Calculated properties

ωB97X-D3(BJ) gives gaseous SOI2 (name: diiodooxosulfur) a ZPE of 0.161 eV.

optB88-vdW//rev-vdW-DF2 predicts that the dissociation of adsorbed MoO2Br2 into adsorbed MoO2Br and Br on Zn-precovered Mo(110) (14.3 Zn atoms per nm²) (surface cell area 1.12 nm²) (remark: the same calculation in rev-vdW-DF2 missed its lab check on clean surfaces' barriers; the barrier may be far too high, as the path may not begin at the reactant's lowest pose; DFT didn't follow the whole path; it binds differently on the clean surface) has a ΔΔE_TS (covered − clean, each vs. gas phase) of 4.16 eV.

optB88-vdW//r2SCAN+rVV10 gives the reaction [C5HF6O2]* + Hf(NMe2)4 → NMe2* + [C5HF6O2]Hf(NMe2)3* (Hf(NMe2)4 = tetrakis(dimethylamido)hafnium) at a full inhibitor layer of hexafluoroacetylacetone (enol) (bound by Hhfac → C5HO2F6* + ½ H2; 2.7 per nm²) on pristine Cu(111) (1.48 nm² supercell) (remark: not checked against measurements; from a constrained structure, not a true saddle) an ETS − E(separated reactants) of 0.61 eV and an energy barrier with respect to the adsorbed state of 1.44 eV.

r²SCAN gives a molybdenum atom occupying a gallium lattice site (MoGa) in beta-gallium(III) oxide (most favourable atomic arrangement for each defect charge) (remark: not checked against measurements) a charge-state +2 relaxation volume, Fermi level pinned to the valence band edge of 4.3 Å³ and a relaxation volume for q = +2, EF at the CBM of 18.7 Å³.

scalar-relativistic MP2 predicts that the titanium–arsenic neutral-atom pair in isolation (energies in the center-of-mass system, collision at zero impact parameter, lowest state found) (remark: not checked against measurements) has a minimum internuclear distance at a collision energy of 100 eV of 1.016 angstrom, a minimum internuclear distance at a collision energy of 300 eV of 0.771 angstrom, a minimum internuclear distance at a collision energy of 1000 eV of 0.535 angstrom and a minimum internuclear distance at a collision energy of 3000 eV of 0.3736 angstrom.

rev-vdW-DF2//r2SCAN+rVV10 predicts that HfCl4 adsorbed on a full inhibitor layer of 3-hexyne (bound by hexyne → C6H9* + ½ H2; 3.4 per nm²) on bare Co(0001) (1.47 nm² cell) (remark: not checked against measurements) has a molecular E_ads, negative for exothermic adsorption of -0.36 eV.

r2SCAN+rVV10 gives vacancy-compensated layered hexagonal Al0.75Sc0.25N (buckling fixed at zero, 12.5 cation% Ca, 4.17% of N sites vacant) (0 GPa, Al30Sc12Ca6N46 quasirandom supercell, single configuration) (remark: an electronic state is unsure) an effective coordination number of nitrogen of 4.2 and an average bond distance of N to its bonded neighbors of 2.005 angstrom.

r²SCAN predicts that Li substituting for Cd at the I2 intrinsic stacking fault on (0001) in cadmium sulphide (CdS) in P63mc (defect charge of -1) (remark: not checked against measurements) has a dopant segregation energy at the site closest to the fault plane, taken from the side of the polar fault with the lower dopant energy, negative values meaning segregation is favored of 0.035 eV and a dopant segregation energy at the most favorable site near the fault, taken from the side of the polar fault with the lower dopant energy, negative values meaning segregation is favored of 0.007 eV.

r2SCAN-D4//ωB97X-D3(BJ) predicts that the gas-phase protolysis Ir(MeCp)(chd) + N2H4 → Ir(NH2NH)(chd) + MeCpH (MeCpH: 1-methylcyclopentadiene, chd: 1,3-cyclohexadiene) (remark: the same calculation in ωB97M-V missed its lab check on transition metals' reaction enthalpies) has a ΔrH(298 K) of 136.9 kJ/mol.

rev-vdW-DF2 gives subsurface interstitial S under the Si-terminated CoSi2(111) surface (2.0 S atoms/nm², most stable site up to 2.58 Å deep) (remark: metastable, as a structure with a displaced host atom lies over 1 eV lower) a S height above the topmost atoms of the clean surface of -1.87 angstrom, a minimum S–Si interatomic distance of 2.12 angstrom, a minimum S–Co interatomic distance of 2.21 angstrom and a Bader charge on S of -1.09 e.

ωB97M-V//ωB97X-D3(BJ) predicts that gaseous IrO2F2⁺ (singlet, cation of: difluorodioxoiridium) has an E(triplet) − E(singlet) of 0.45 eV.

r²SCAN predicts that a-InGaZnO4 (cooled at 3 K/ps) with interstitial F (charge -1, as a fluoride ion, with F bonded to In at 2.17 Å, In at 2.23 Å, Zn at 2.47 Å) (remark: a learned potential made the glass) has a highest harmonic wavenumber of the defect with the host atoms frozen of 358 cm⁻¹ and a Bader charge on that F atom of -0.80 e.

HSE06 predicts that ZrO2:Sr (Pca2₁, Sr on 6.25% of cation sites, 3.12% of O sites vacant for charge balance), dopants filling adjacent (010) cation planes in turn (no external stress, supercell composition Zr30Sr2O62) has an εr^S (static, mean) of 25.8, a static k value along the long a-axis at fixed strain of 23.8, an ε22^S (static) of 26.0 and a static relative permittivity εr along the polar c-axis at constant strain of 27.7.

rev-vdW-DF2 predicts that O* on EtCp-precovered Rh(111) (1.9 EtCp/nm²) (surface cell area 1.57 nm²) has a shortest O–Rh bond length between adsorbate and surface of 2.00 angstrom.

r2SCAN+rVV10//rev-vdW-DF2 predicts that Al(C2H5)2F(ads) → Al(C2H5)F(ads) + C2H5(ads) on RuAl(100) with Al termination (remark: this method puts whole depositions too far uphill) has a reaction energy with each species adsorbed separately of 0.64 eV.

binary-encounter-Bethe (BEB) theory on Hartree-Fock orbitals with an ωB97M-V threshold gives gaseous TeMe(vinyl) (name: methyl(vinyl)tellurium) (remark: not checked against measurements) a maximum total EI cross section of 13.1 Å² and an electron energy E_max at peak ionization cross section of 63 eV.